Formula & Symmetry & Theory & Remark & Result \\
\hline
LiBF4 & P3121 & r²SCAN & signs depend on the cell's orientation & piezoelectric coefficient e11 0.08 C/m²; piezoelectric coefficient e14 -0.07 C/m² \\
Hg2GeSe4 & I-4, No. 82 & r2SCAN+rVV10 and r2SCAN & signs depend on the cell's orientation & piezoelectric coefficient e14 0.39 C/m²; piezoelectric coefficient e15 -0.02 C/m²; piezoelectric coefficient e31 -0.08 C/m²; piezoelectric coefficient e36 0.32 C/m² \\